Calculated properties

crystal, symmetry, functional, remark, "energy of mixing ΔE_mix (reference states: La5LiS8 and Y5LiS8, both in space group I-4) [meV per atom]"
La4YLiS8, "I-4, #82", HSE06, doubtful: the cell and its end members may not have kept one structure, 4.339